Calculated properties

| Compound | Space group | Case | Functional | Remark | Surface energy [J/m²] |
|---|---|---|---|---|---|
| TaNbN2 | Imm2 | (100) surface, 8.8 Å film | WC | doubtful: it includes the strain energy of another functional's geometry | 3.48 |